First-principles data

r2SCAN predicts that interstitial H (H_i) diffusion in gallium(III) arsenide (path: the lowest for long-range travel, charge -1) (remark: this method missed its lab check) has a migration volume ΔVm = ∂Em/∂P of 0.2 Å^3, a strain derivative of the migration barrier for biaxial strain in the (001) plane (tensile positive), minimum over orientations of -118 meV/%, a highest slope of migration energy vs. tensile biaxial strain in the (001) plane among hop orientations of 57 meV/%, a minimum strain derivative of the migration barrier over orientations, uniaxial stress along [110] (tensile strain positive) of -137 meV/% and a maximum strain derivative of the migration barrier over orientations, uniaxial stress along [110] (tensile strain positive) of 28 meV/%. LDA on r2SCAN+rVV10 geometries gives the Nb-for-Li substitution at a (11-20)-plane 180° domain wall in the R3c phase of LiNbO3 (for the Y wall, with a charge-+4 defect at (0.25, 0.25, 0.25) in rhombohedral coordinates of the non-polar parent and a wall defect density of 1 per 82 Å²) (remark: not checked against measurements) an Eb of the pristine domain wall (same wall area) of 0.141 eV. RPBE ΔSCF on r2SCAN+rVV10 geometries gives a Ru atom (in C8H10O2Ru; bonded to 6 C, and to Rh of the surface) of the adsorbed product of the step Ru(dmbd)(CO)3 → Ru(dmbd)(CO)2* + CO* (dmbd = 2,3-dimethylbutadiene) on clean Rh(111) (θ = 1.01 nm⁻²) (remark: not checked against measurements; the product may have lower forms; less sure for a transition metal in a compound) a core-level Ru 3d5/2 binding-energy shift (relative to Ru bonded to 7 C in gaseous Ru(dmbd)(CO)3, after adding the adsorbate-free surface's work function) of -2.14 eV. transition-state theory on optB88-vdW//r2SCAN+rVV10 gives the reaction O-[C3H9Si]* + HfI4 → O-HfI3* + [C3H9Si]I at a full inhibitor layer of (dimethylamino)trimethylsilane (bound by SiMe3(NMe2) + H* → SiC3H9* + C2H7N; 2.8 per nm²) on amorphous SiO2 surface bearing 4.1 OH groups per nm² (A = 1.45 nm², P = 10 Pa) (remark: not checked against measurements; one patch of a glass that a learned potential made; the slab has a lower form; with estimated vibrations) a log k (base 10, k in s⁻¹) for the surface reaction from the adsorbed state at 250 °C of -5.8. r2SCAN-D4//ωB97X-D3(BJ) gives the insertion reaction MoCl5 + SiF2 → Mo(SiClF2)Cl4 in the gas phase (remark: the same calculation in ωB97M-V missed its lab check on transition metals' reaction enthalpies) a ΔH of reaction at 298 K of -189.7 kJ/mol. transition-state theory on rev-vdW-DF2//r2SCAN+rVV10 gives the reaction Hf(NMe2)4 → Hf(NMe2)3* + NMe2* (Hf(NMe2)4 = tetrakis(dimethylamido)hafnium) at a full inhibitor layer of trimethoxy(propyl)silane (bound by Si(nPr)(OMe)3 → SiC6H15O3* + ½ H2; 1.9 per nm²) on clean Ru(0001) (A = 1.57 nm², P = 10 Pa) (remark: not checked against measurements; from a constrained structure, not a true saddle; with estimated vibrations) a log k (base 10, k in s⁻¹) for the surface reaction from the adsorbed state at 250 °C of -17.4. r2SCAN+rVV10 predicts that a surface Ti atom (bonded to 2 H and 8 Si, and to B of the adsorbate; 0.1 Å above the adsorbate-free surface's top heavy atom) beside reacted B2H6 (rearranged) on bare, unpassivated (001) surface of the C54 polymorph of TiSi2 (θ = 0.64 nm⁻²) (remark: the thin slab distorts; the surface is metastable, as it has a lower form; other products may be lower) has a minimum Ti–H bond length of 2.08 Å, a maximum Ti–H bond length of 2.12 Å, a minimum Ti–Si bond length of 2.64 Å, a maximum Ti–Si bond length of 2.87 Å and a substrate–adsorbate bond distance d(Ti–B) of 2.49 Å. transition-state theory on HSE06-D3(BJ)//r2SCAN+rVV10 predicts that the reaction RuO3(OH)* + H2 → (RuO3(OH)·H2)* (with its H-H bond parted) on hydroxylated monoclinic ZrO2(-111), with 4.5 bridging OH per nm², carrying the product of O-H* + RuO4 → O-RuO3(OH)* (A = 1.33 nm², P = 10 Pa) (remark: not checked against measurements) has a log₁₀ of the net reaction rate per surface site (s⁻¹) at 150 °C, side reactions ignored of 2.1, a log₁₀ of the net reaction rate per surface site (s⁻¹) at 250 °C, side reactions ignored of 2.2, a log₁₀ of the net reaction rate per surface site (s⁻¹) at 350 °C, side reactions ignored of 2.3 and a log₁₀ of the net reaction rate per surface site (s⁻¹) at 450 °C, side reactions ignored of 2.4. scalar-relativistic r2SCAN gives a pair of neutral Rh and Pt atoms in vacuum (head-on impact, CM-frame energies, lowest electronic state obtained) (remark: not checked against measurements; lacks spin-orbit coupling, which matters here) a r_min(E = 1 eV) of 1.815 Å, a r_min(E = 3 eV) of 1.751 Å, a r_min(E = 10 eV) of 1.616 Å, a r_min(E = 30 eV) of 1.433 Å and a r_min(E = 100 eV) of 1.192 Å. HSE06 on r2SCAN geometries predicts that an O atom (bonded to 1 In, 1 Ga and 2 Zn; 3.01 Å from the defect) at an O vacancy (charge 0; the missing O was bonded to 2 In, 1 Ga and 1 Zn; nearest metals Ga at 1.4 Å, Zn at 1.6 Å, In at 2.5 Å, In at 2.9 Å and Ga at 3.1 Å) in InGaZnO4 (amorphous, low density, 5.53 g/cm³) (remark: such values missed their lab check; a learned potential made the glass) has a ¹⁷O C_Q of -1.97 MHz. DD-r2SCAN predicts that an Au-for-Ga substitution (Au_Ga) in beta-gallia (space group C2/m) (lowest-energy configuration for each charge state) (remark: not checked against measurements) has a lowest principal elastic dipole moment at charge 0 (positive sign: defect expands the lattice) of 6.0 eV, a P2 (q = 0), elastic dipole tensor eigenvalue with P1 ≤ P2 ≤ P3 (positive for expansion) of 8.0 eV and a P1 in the 0 charge state (elastic dipole principal values ordered P1 ≥ P2 ≥ P3, positive for dilatation of the crystal) of 19.4 eV. HSE06 predicts that an O vacancy near the interface of amorphous HfO2 on amorphous SiO2 (3.1 Å into the amorphous SiO2 from interface 1, at a site bonded to 2 Si) (remark: one site in one model; this method missed its lab check) has an isotropic HFCC (29Si) of the atom with the largest spin population, charge state -1 of -1094.9 MHz. detailed balance with unit sticking on rev-vdW-DF2 gives WOF3/W(110) (remark: this method missed its lab check on binding energies) a desorption rate constant at 200 °C, log10(k/s⁻¹) of -29.0, a desorption rate constant at 300 °C, log10(k/s⁻¹) of -20.6 and a desorption rate constant at 400 °C, log10(k/s⁻¹) of -14.8. ωB97M-V//ωB97X-D3(BJ) gives the gas-phase dissociation SiF3(OtBu)⁻ (in loosely held pieces) → SiF3 + OtBu⁻ (remark: not checked against measurements) a ΔE of dissociation at 0 K of 3.92 eV. PBE0-D3(BJ)//ωB97X-D3(BJ) predicts that the appearance of H⁺ from gaseous SiH2(SH) under electron impact (co-products: SiH(SH) + 2 e⁻) (remark: not checked against measurements) has a thermochemical reaction threshold ΔE(0 K) of 15.98 eV. HSE06 on r2SCAN geometries gives an O atom (bonded to 1 Ga and 3 Zn; 3.86 Å from the defect) at an O vacancy (charge +2; the missing O was bonded to 1 Ga and 2 Zn; nearest metals Zn at 2.3 Å, Zn at 2.6 Å, Zn at 2.7 Å, Zn at 2.7 Å and Ga at 3.1 Å) in amorphous Ga-Zn mixed oxide with a molar Ga-to-Zn ratio of 1:5 (remark: such values missed their lab check; a learned potential made the glass; includes a lasting rearrangement of the glass) a ¹⁷O C_Q of -2.83 MHz. ωB97X-D3(BJ) gives gaseous PbO2 (name: lead dioxide) a zero-point vibrational energy of 0.119 eV. r2SCAN + T-matrix predicts that an Y-for-B substitution (Y_B) in boron nitride (space group F-43m) (charge state q = 0) (remark: not checked against measurements) has a resonance frequency for phonon scattering of 4.6 THz. r2SCAN+rVV10 predicts that the etch step F2(g) → F (on a further Si) + F (on the site's neighbour Si and the site's own Si), with the surface's Si-Si (the named bond) parted (the first reaction of F2 near the Si-Si back bond of (*Ge)(*Si)(*SiF)SiF; Ge in place of one of the site's Si neighbours) on F-terminated Si(100)-(2×1) (one F per dimer atom) (cell area 1.18 nm²) has a vibrational zero-point correction to ΔE_ads of the unreacted molecule of 0 eV and a ZPE correction to the reaction energy (separated reactants → product) of 0.05 eV. r2SCAN predicts that the Σ3 asymmetric tilt GB in fcc Al, (552) plane of one grain facing (112) of the other, tilt axis [1-10] has a site-to-nucleus distance of the largest interstitial site of 2.14 Å. HSE06 gives wurtzite GaN with 16.7% Sb on the cation sublattice (0 GPa, Ga40Sb8N48 quasirandom supercell, single configuration) (remark: the same calculation in r2SCAN+rVV10 missed its lab check) a high-frequency dielectric constant perpendicular to the c axis of 6.97 and an electronic dielectric constant along [0001] of 7.55. RPBE//rev-vdW-DF2 gives V2C (space group Pbcn) (remark: not checked against measurements) a ΔHf(298 K), harmonic approximation of -0.496 eV per atom. r2SCAN+rVV10 in VASP gives epitaxial Pt strained to the in-plane lattice of Zr(0001) (remark: this method missed its lab check on wetting; the slab's magnetism may be an artefact) an Eb(1 ML) = (E_slab + N E_atom − EML/slab)/N of 7.23 eV and an energy per atom to bury the first monolayer beneath the top substrate layer of -0.06 eV. B2GP-PLYP-D3(BJ)//ωB97X-D3(BJ) predicts that the dissociation of an isolated LuI3 molecule into LuI2 and I⁻ upon capture of a free electron (remark: not checked against measurements) has a thermochemical reaction threshold ΔE(0 K) of 0.91 eV.